Within hybrid DFT (HSE06), PSeBr in P21/c is found to have a calculated band gap of 2.53 eV.